Q: What does PBEsol give for In5GaAs3P3 in P3m1 (remark: without LO-TO splitting)?
A: The highest-frequency Γ mode without LO–TO splitting is 325 cm^-1.

Task: estimate the PBEsol result for BaRhAl4Si2 in P4/mmm (remark: without LO-TO splitting).
Answer: highest-frequency Γ mode without LO–TO splitting 405 cm^-1

Q: What does PBEsol give for HfZrTiN3 in P-3m1 (remark: without LO-TO splitting)?
A: The highest-frequency Γ mode without LO–TO splitting is 558 cm^-1.

Q: What does r²SCAN give for HfTi$_2$Pt$_4$P$_4$ in I$\bar{4}$2m (remark: without LO-TO splitting)?
A: The highest-frequency Γ mode without LO–TO splitting is 366 cm^-1.

Task: estimate the r2SCAN+D3(BJ)-ATM result for NaCuSe in Cmcm (under 6 GPa) (remark: without LO-TO splitting).
Answer: highest-frequency Γ mode without LO–TO splitting 329 cm^-1

Q: What does r²SCAN give for InGa4Sb3As2 in R3m (remark: without LO-TO splitting)?
A: The highest-frequency Γ mode without LO–TO splitting is 248 cm^-1.

Q: What does r²SCAN give for GeC in P4$_2$/mnm (remark: without LO-TO splitting)?
A: The highest-frequency Γ mode without LO–TO splitting is 816 cm^-1.

Task: estimate the PET-MAD-S 1.6 (machine-learned potential) result for V$_2$W in P$\bar{3}$m1 (remark: without LO-TO splitting).
Answer: highest-frequency Γ mode without LO–TO splitting 246 cm^-1